compound  space group  system  theory  remark  result
amorphous indium zinc oxide with an atomic In:Zn ratio of 5:1  -  O atom (bonded to 2 In and 1 Zn; 2.72 Å from the defect) at interstitial H (charge -1; as H on metal; nearest metals Zn at 1.6 Å, In at 1.9 Å, In at 2.9 Å, Zn at 3.1 Å and In at 3.5 Å)  HSE06 on r²SCAN geometries  such values missed their lab check; a learned potential made the glass; usually not the lowest form at this charge  electric quadrupole coupling constant C_Q of the O-17 nucleus 5.50 MHz
isolated system of one neutral yttrium atom and one neutral iridium atom  -  ΔE = E_pair − ΣE_atom, lowest electronic state identified  scalar-relativistic LDA  not checked against measurements  pair interaction energy at an interatomic distance of 0.8 Å 626.1 eV; pair interaction energy at an interatomic distance of 0.9 Å 373.8 eV; pair interaction energy at an interatomic distance of 1 Å 224.2 eV
W(110), with half a layer of O in threefold hollows (2×1)  -  etch step *W + *OH + HF(g) → *W-F + H2O(g) (HF turning OH into H2O; once the site has reacted with 1 HF), simulation cell with a 1.13 nm² cross-section parallel to the surface  r²SCAN+rVV10  not checked against measurements; a better way to the gas may need less  highest overall barrier between any state and a later state, with the desorption step counted 1.17 eV
diamond cubic Si  #227  Tc(i), charge 0, spin 1/2, about D2d symmetry, nucleus: Si with 4 Si at 2.33 to 2.36 Å, 4.78 Å from the atom with the most spin, mean of 4 alike  r²SCAN on HSE06 geometries  sensitive to the k-mesh; the isotropic part lacks core polarization  ²⁹Si isotropic hf coupling (Axx + Ayy + Azz)/3 6.14 MHz; ²⁹Si anisotropic HFCC A_aniso (A∥ = A_iso + 2A_aniso) 0.28 MHz
a-SiO2 with an OH site density of 4.1 sites/nm²  -  methanethiol adsorbed, cell footprint 1.45 nm², gas pressure set to 10 Pa  transition-state theory on rev-vdW-DF2//r²SCAN+rVV10  not checked against measurements; one patch of a glass that a learned potential made; the slab has a lower form  log10 θ_mol,eq (fractional, non-reactive) at 250 °C -5.7
melt-quenched amorphous InGaZnO4 (quench rate 3 K/ps)  -  Ga atom (bonded to 4 O; 3.86 Å from the defect) at an O vacancy (charge 0; the missing O was bonded to 2 In and 1 Zn; nearest metals Zn at 1.6 Å, In at 1.9 Å, In at 1.9 Å, Ga at 3.3 Å and Zn at 3.6 Å)  DFT-r2SCAN  not checked against measurements; a learned potential made the glass; with the core hole its sign may differ  initial-state contribution to the Ga 1s binding energy shift from the average over Ga atoms in the defect-free film 0.01 eV; initial-state ΔBE(Ga 1s) vs. the same atom without the defect 0.01 eV
F on O's site in amorphous In-Ga-Zn oxide (In:Ga:Zn = 3:1:2)  -  at an O site originally bonded to Zn at 1.94 Å, Ga at 1.95 Å, Zn at 2.06 Å, In at 2.24 Å  DFT-HSE06  a learned potential made the glass; not checked against measurements; one site in one model; may include the glass's own relaxation; in a larger cell the conduction band may take its electrons; includes a lasting rearrangement of the glass  Ec − ε(+/−) -1.44 eV
ferroelectric orthorhombic HfO2  -  C(O), energetically preferred configuration in each charge state  DFT-r2SCAN  not checked against measurements  relaxation volume in charge state -1 with the Fermi level at the valence band maximum 5.1 Å3; relaxation volume in charge state -1 with the Fermi level at the conduction band minimum 3.3 Å3